triclinic Mo3Si2O13 [P1] by r²SCAN => enthalpy of formation -2.29 eV/atom
Mg2Cu [Fddd] by r²SCAN => enthalpy of formation -0.10 eV/atom [measured: formation enthalpy = -6.95 kcal/mol (298 K)]
orthorhombic NaCdSb [Pnma] by r²SCAN => enthalpy of formation -0.45 eV/atom
rhombohedral CrF4 [R-3] by r²SCAN => enthalpy of formation -2.65 eV/atom [measured: CrF4 (phase not stated): formation enthalpy = -1248 kJ/mol]
rhombohedral LaBiMn2O6 [R32] by r²SCAN => enthalpy of formation -2.32 eV/atom
tetragonal PrSiB3 [I-4m2] by PBE => enthalpy of formation -0.49 eV/atom
NbReO6 [C2/m] by r²SCAN => enthalpy of formation -2.16 eV/atom
cubic Li2AuGa [F-43m] by r²SCAN => enthalpy of formation -0.53 eV/atom
orthorhombic HfNbSi4 [Amm2] by r²SCAN => enthalpy of formation -0.46 eV/atom
(SeOCl2)(PO2Cl3) [P1] by r²SCAN+rVV10 => enthalpy of formation -0.89 eV/atom
orthorhombic CaBe2(BO3)2 [Fddd] by r²SCAN => enthalpy of formation -2.87 eV/atom
orthorhombic GdCu2 [Imma] by r²SCAN => enthalpy of formation -0.20 eV/atom
TmBiPo3 [R3m] by optB86b-vdW => enthalpy of formation -0.59 eV/atom
triclinic Rb6K3Rh2O9 [P1] by r²SCAN => enthalpy of formation -1.21 eV/atom
orthorhombic Cs2NiAs2 [Ibam] by r²SCAN => enthalpy of formation -0.37 eV/atom
monoclinic ScIn9 [C2/m] by r²SCAN => enthalpy of formation -0.14 eV/atom
hexagonal K2SO4 [P63mc] by HSE06 => enthalpy of formation -1.91 eV/atom [measured: K2SO4 (Pnma): formation enthalpy = -1434 kJ/mol, or -2.123 eV/atom (298 K)]
cubic Rb2UTcO6 [Fm-3m] by r²SCAN+U => enthalpy of formation -2.46 eV/atom
trigonal MnV2Te3 [P-3m1] by r²SCAN => enthalpy of formation -0.51 eV/atom
orthorhombic SrRh [Cmcm] by PBE => enthalpy of formation -0.21 eV/atom
triclinic RbVMoCl6 [P1] by r²SCAN+U+rVV10 => enthalpy of formation -1.62 eV/atom
MgBeZnAs2 [P3m1] by r²SCAN => enthalpy of formation -0.39 eV/atom
orthorhombic Mn2Fe7Co8B2 [Cmmm] by PBE => enthalpy of formation -0.13 eV/atom
orthorhombic UOCl3 [Cmcm] by r²SCAN+rVV10 => enthalpy of formation -2.44 eV/atom [measured: UOCl3 (phase not stated): formation enthalpy = -1140 kJ/mol (298.15 K)]
hexagonal ordered ThSe1.5S0.5 [P-62m] by r²SCAN+rVV10 => enthalpy of formation -2.13 eV/atom
cubic CsKZrF6 [F-43m] by r²SCAN => enthalpy of formation -3.66 eV/atom
half-Heusler LiInSn by r²SCAN+rVV10 => enthalpy of formation -0.29 eV/atom
rhombohedral La3SbO3F3 [R-3m] by r²SCAN+D4 => enthalpy of formation -3.74 eV/atom
orthorhombic RePS [Pmn21] by r²SCAN => enthalpy of formation -0.47 eV/atom
orthorhombic K2Bi3 [Fmmm] by r²SCAN+rVV10 => enthalpy of formation -0.38 eV/atom
triclinic Mg(HSO4)2·2H2O [P-1] by r²SCAN+D3 => enthalpy of formation -1.48 eV/atom
LuOF [P4/nmm] by r²SCAN => enthalpy of formation -4.01 eV/atom